First-principles data

- CoCu2GeAs3 (P-1, triclinic): r²SCAN+rVV10 density 7.31 g/cm³, energy above competing phases 97 meV/atom, states at Fermi level 0.18 per eV per atom
- Ba4As2Te (P-4): r²SCAN+rVV10 volume 36.7 Å³ per atom
- MoMn2B4 (Immm), double counting: fixed, kelvin: 600: PBEsol+DMFT at 600 K with a fixed double counting magnetic ions' share of the states at the poorer edge of the gap by DMFT, taken as 0 if there is no gap or a wide band sets it 0.00 %
- ScFeSi (Pnma, orthorhombic), double counting: fixed, kelvin: 600: r²SCAN+DMFT at 600 K with a fixed double counting, paramagnetic paramagnet's gap by DMFT 0.0 eV
- GdZrO4 (P21/c): r²SCAN density 6.68 g/cm³, energy above competing phases 118 meV/atom, cohesive energy 6.85 eV/atom
- Ga2Sn2O5 (C2/m, monoclinic): r²SCAN+rVV10 energy of formation -1.62 eV per atom
- ScTeI (Pmmn, orthorhombic): r²SCAN+rVV10 density 4.93 g/cm³, energy above competing phases 5 meV/atom, cohesive energy 4.16 eV/atom
- Ti6CN2 (P4_2/mnm, tetragonal): r²SCAN shear modulus 131 GPa, Young's modulus 326 GPa